1. a single Pt adatom at a close-packed step of Nb(110): DFT-PBEsol distance to the nearest Nb atom (at the step's foot) 2.51 Å, Bader charge (at the step's foot) -1.14 e, magnitude of its Hirshfeld spin moment (at the step's foot) 0.00 μB